Simulation summary

crystal & space group & case & observed & method & remark & result \\
\hline
tetragonal perovskite strontium zirconate & - & +1.6% strain applied along the [001] axis & - & BLYP & - & strain energy 2.933 meV atom⁻¹; stress along the uniaxial loading direction (positive for tension) 3.905 GPa \\
stannite-type Cu₂HgGeS₄ & - & +0.75% isotropic strain within the (001) plane & - & SevenNet-0+D3(BJ) (machine-learned potential) & - & lowest zone-center optical phonon frequency (negative if imaginary) 41.29 1/cm \\
GaAlP₂ & R3m, no. 160 & -3.6% isotropic strain within the (0001) plane & - & DFT-PBEsol & - & ε(0) 11.3 \\
AlBNAs & P-6m2, no. 187 & - & - & rVV10 & doubtful: it relaxed to a cell whose proportions differ from the given one's by over 8% & directional harmonic mean hole mass ⟨1/mh*⟩⁻¹ 0.155 mₑ; isotropic shear modulus μ (Hill approximation) 41.54 GPa; Hill Young's modulus EH 103.7 GPa; C11 372.7 GPa; C12 124.1 GPa \\
MoMn₃Ge₄ & R3, no. 146 & - & - & DFT-PBEsol & - & DOS within ~0.2 eV of EF 0.702 states/eV per atom; electron spin polarization in an energy window around EF 7.90 %; largest local magnetic moment (spin contribution) 2.093 Bohr magnetons \\
Cu₂InAlO₄ & C2/m, no. 12 & +1.6% uniaxial deformation along [010], cell otherwise fixed & - & DFT (LDA) & - & mean nearest-neighbor separation 1.871 Å; shortest O–neighbor distance in the first coordination shell 1.821 Å; d_max from O to its first coordination shell 2.168 Å \\
Ti₂RuCu & P4/mmm, no. 123 & - & - & MACE-MPA-0 (machine-learned potential) & - & isotropic shear modulus μ (Hill approximation) 55.39 GPa; Hill Young's modulus EH 147.2 GPa; C11 226.3 GPa; C12 125.2 GPa; C13 114.5 GPa; C33 160.1 GPa \\
IrAgCuIn & Pmmm, no. 47 & - & - & PET-MAD-S 1.6 (machine-learned potential) & - & volume per atom 15.6 Å^3/atom \\
ScTaCl₈ & P2, no. 3 & -1% isotropic strain within the (001) plane & - & DFT-HSE06 & - & computed band gap 3.17 eV \\
SnCdS₂ & P4/mmm, no. 123 & - & - & DFT-PBEsol & - & volume per atom 21.6 Å^3/atom \\
lead zirconate & Amm2, no. 38 & +2% uniaxial deformation along [010], cell otherwise fixed & - & DFT-PBE & - & directional harmonic mean hole mass ⟨1/mh*⟩⁻¹ 0.638 mₑ; strain energy 3.650 meV atom⁻¹; stress along the uniaxial loading direction (positive for tension) 4.200 GPa \\
Ga₃AlPSb₃ & P3m1, no. 156 & - & - & DFT-r2SCAN & doubtful: it includes the strain energy of another functional's geometry & ΔEf -0.24 eV/atom \\
δ-hafnium nitride & - & +3.6% isotropic strain within the (111) plane & - & SCAN & - & DOS within ~0.2 eV of EF 0.297 states/eV per atom; mean Fermi velocity ⟨vF⟩ 10.94 10⁵ m/s \\
Pt3Cd3Al2 & Pmm2 & - & - & MACE-MPA-0 (machine-learned potential) & without LO-TO splitting & top zone-centre optical mode 363 1/cm \\
TiWAl₄ & Amm2, no. 38 & - & - & DFT-PBE & - & volume per atom 15.7 Å^3/atom \\
Al₃NPAs & P3m1, no. 156 & - & - & MACE-MPA-0 (machine-learned potential) & without LO-TO splitting & top zone-centre optical mode 616 1/cm \\
Pd₂Ni₂GeSi₃ & Pm, no. 6 & - & - & PET-OMat-S (machine-learned potential) & - & lowest zone-center optical phonon frequency (negative if imaginary) 107.5 1/cm \\
SnSeTe & P-6m2, no. 187 & in the MoSeTe lattice & - & rev-vdW-DF2 & - & computed band gap 0.00 eV \\
Cu₅CrF₈ & R-3m, no. 166 & - & - & PBE+U & - & a 5.987 Å; c lattice constant 18.99 Å \\
WPt₂Si₃ & Pmc2₁, no. 26 & - & - & LAK & - & DOS within ~0.4 eV of EF 0.188 states/eV per atom \\
α-germanium telluride & R3m, no. 160 & - & optical gap 0.8 eV (crystalline, approximate absorption edge, probably Burstein-shifted above the true gap) & DFT-PBEsol & - & computed band gap 0.39 eV \\
LiAuSb & P4/nmm, no. 129 & - & - & DFT-r2SCAN & - & ΔEf -0.24 eV/atom \\
In₄GaSb₃As₂ & Imm2, no. 44 & - & - & PET-MAD-S 1.6 (machine-learned potential) & without LO-TO splitting & top zone-centre optical mode 230 1/cm \\
SrHgPI & Pmm2, no. 25 & - & - & DFT-PBE & doubtful & electron effective mass m* 0.32 mₑ \\
PtVSi & P6₃/mmc, no. 194 & - & - & DFT-PBEsol & - & volume per atom 13.5 Å^3/atom \\
In₃GaAl₂N₆ & P3m1, no. 156 & - & - & DFT-PBEsol & - & isotropic shear modulus μ (Hill approximation) 71.26 GPa; Hill Young's modulus EH 186.0 GPa; C11 257.3 GPa; C12 108.7 GPa; C13 99.60 GPa \\
InAlAsSb & P3m1, no. 156 & +1% uniaxial deformation along [11-20], cell otherwise fixed & - & PET-OMat-S+D3(BJ) (machine-learned potential) & - & strain energy 0.677 meV atom⁻¹; stress along the uniaxial loading direction (positive for tension) 0.773 GPa \\
SrZrPt₂Bi₂ & R3m, no. 160 & - & - & PET-MAD-S 1.6 (machine-learned potential) & - & C44 28.13 GPa \\
Li₂ScTaSe₄ & P2/m, no. 10 & - & - & PET-OMAD-S (machine-learned potential) & - & bulk modulus B0 55 GPa \\
VTaNb₂N₄ & P3m1, no. 156 & - & - & PET-MAD-S 1.6 (machine-learned potential) & - & lowest zone-center optical phonon frequency (negative if imaginary) 114.5 1/cm \\
W₅Ge₄Si₆ & Cm, no. 8 & - & - & MACE-MPA-0 (machine-learned potential) & without LO-TO splitting & top zone-centre optical mode 371 1/cm \\
SnSi₂Ge₃ & I-4m2, no. 119 & -0.75% isotropic strain within the (001) plane & - & DFT-PBEsol & - & out-of-plane strain normal to (001) 0.605 % \\